Calculated properties

We ran r2SCAN meta-GGA on B-type Sc2O3 (space group C2/m) and found that its net magnetization is 0.00 μB per atom.
We ran r2SCAN+rVV10 on a neutral O vacancy (V_O) in Li₂Co₃NbO₈ (space group P6₃mc) (O-rich conditions) and found that its formation energy E_f is 3.86 eV.
We ran HSE06 hybrid DFT on Sr₂GaSe₄ (space group P2₁/c) and found that its calculated minimum direct band gap is 1.67 eV and its calculated band gap with SOC is 1.65 eV.
We ran r2SCAN+rVV10 on YCuTe₂ (space group P2/m) and found that its splitting between the lowest and next conduction bands at the conduction band minimum is 0.66 eV, its minimum splitting between the top two valence bands near the VBM is 0.00 eV, its effective hole mass m_h* along the direction of smallest mass is 0.30 mₑ, its highest hole effective mass in any crystal direction is 0.62 mₑ, its magnitude of the exchange splitting of the valence band edge is 0.00 eV and its energy separation between the highest and second-highest valence bands at the VBM k-point is 0.02 eV.
When CaMg₈Hg₃S₁₂ (space group P1) is calculated with r2SCANh, the volume is 23.9 Å^3/atom.
When Sr₂Pd₃In (space group R-3m) is calculated with r2SCAN meta-GGA, the volume is 21.9 Å^3/atom.
We ran r2SCAN meta-GGA on YNiIn (space group P-62m) and found that its volume is 20.0 Å^3/atom.
We ran r2SCAN+rVV10 on the (103) facet of BaY₂O₂ (space group I4/mmm) and found that its surface energy σ is 0.72 J/m^2.
When CoNi₃Ge₄ (space group Pm) is calculated with r2SCAN meta-GGA, the crystallographic density D_x is 8.29 g/cm^3, the energy above the lowest-energy combination of other phases is 0 meV atom⁻¹, the cohesion energy is 4.50 eV/atom and the total density of states (TDOS) at E_F is 0.30 per eV per atom.
We ran r2SCAN meta-GGA on the (11-22) surface of BaSi3O4 (space group P-62c) (remark: perhaps lowered by a distortion) and found that its surface energy σ is 0.07 J/m^2.
When the (112) surface of NbPtSi (space group Pnma) is calculated with r2SCAN meta-GGA, the r2SCAN molecular adsorption energy of H₂O is -1.01 eV.
We ran r2SCAN+rVV10 on NaLaCuTe4 (space group P4/nmm) and found that its compression modulus is 40 GPa.
When LaPd₃P₂ (space group C2/m) is calculated with r2SCAN meta-GGA, the formation energy per atom is -1.00 eV/atom.
When LaScAl₄ (space group R-3m) is calculated with r2SCAN+rVV10, the volume is 20.2 Å^3/atom.
We ran DFT (PBEsol) on Sr₄IrZn₃ (space group Pmm2) and found that its net magnetization is 0.00 μB per atom.
When the (331) facet of RhPtBe₂ (space group Fm-3m) is calculated with r2SCAN meta-GGA, the surface energy σ is 2.76 J/m^2.
When AuScO₂ (space group P6₃/mmc) is calculated with r2SCAN+U+rVV10, the net magnetization is 0.00 μB per atom.
When the (10-10) facet of D019 Mn₃Ga is calculated with RPBE, the hydrogen adsorption energy calculated with the RPBE functional is -0.37 eV, the *OH adsorption energy ΔE from RPBE is -0.28 eV and the ΔE(*H) − ΔE(*OH) (GGA-RPBE) is -0.09 eV.
When the (211) facet of FeSi-type RuSi is calculated with r2SCAN meta-GGA (remark: may be polar), the surface energy σ is 2.51 J/m^2.
When CaNiRuGe₂ (space group I-4m2) is calculated with r2SCAN meta-GGA, the G-modulus is 63 GPa and the modulus of elasticity in tension is 159 GPa.
When CuHg₂InS₄ (space group I-4) is calculated with r2SCAN meta-GGA, the formation energy per atom is -0.43 eV/atom.
We ran r2SCAN+rVV10 on the (001) facet of Ta₃Al (space group Cmcm) and found that its surface energy σ is 2.73 J/m^2.
We ran r2SCAN meta-GGA on S at an interstitial site (Sᵢ) in HfNb₃C₄ (space group Pm-3m) (remark: with one C atom pushed out of its site) and found that its relaxation volume Ω_rel of an interstitial sulfur atom is 23.8 Å³.
When the (331) facet of Pt₇Cd (space group Fm-3m) is calculated with r2SCAN meta-GGA, the surface energy σ is 1.76 J/m^2.
We ran r2SCAN+rVV10 on triclinic WO3 (space group P-1) and found that its net magnetization is 0.00 μB per atom.
When CuCSeO₃F₃ (space group R-3) is calculated with r2SCAN+rVV10, the volume is 13.5 Å^3/atom.
When a neutral O vacancy (V_O) in Li₅Cu₂Ni₃O₁₀ (space group P-1) is calculated with r2SCAN meta-GGA, the change in net spin moment caused by a single vacancy is 2 μ_B.
We ran r2SCAN meta-GGA on the (001) surface of LiHgAsO4 (space group Cmcm) (remark: may be polar) and found that its surface energy σ is 1.30 J/m^2.
When Co₂N (space group Pnnm) is calculated with r2SCAN meta-GGA, the formation energy per atom is 0.19 eV/atom.
When the (10-11) facet of MoGe₂ (space group P6₂22) is calculated with r2SCAN meta-GGA, the surface energy σ is 1.32 J/m^2.
We ran r2SCAN+rVV10 on perovskite TbVO₃ (space group Pnma) and found that its formation energy per atom is -3.39 eV/atom.
When interstitial Cd in MgBeTe2 (space group I-42d) is calculated with r2SCAN+rVV10, against HSE06's band edges, the donor ionisation energy (E_C − E_D) is 1.16 eV and the energy separation between the deepest defect level and the nearest band edge is 1.18 eV.